Calculated properties

[r²SCAN] Ba2SrCaO4 (P2/m), neutral Ca vacancy, 32-atom cell: total magnetization of the cell = 2 Bohr magnetons, maximum local spin moment = 0.418 Bohr magnetons
[r2SCAN+D3(BJ)-ATM] monoclinic AlVO4 (P2/c), germanium on the aluminum site, 1 of 4 replaced: total magnetization of the cell = 1 Bohr magnetons, maximum local spin moment = 0.697 Bohr magnetons
[SOGGA11] Na2ScCrSe4 (P2/m), neutral Na vacancy (site 2 of 2), 32-atom cell (remark: doubtful: the moment doesn't fit the electron count, so bands are partly filled on this k-mesh): total magnetization of the cell = 11.28 Bohr magnetons, maximum local spin moment = 2.867 Bohr magnetons
[PBEsol+D3(BJ)] tetragonal RbNaS (P4/nmm), lead on the sodium site, 1 of 8 replaced: total magnetization of the cell = 0.926 Bohr magnetons, maximum local spin moment = 0.164 Bohr magnetons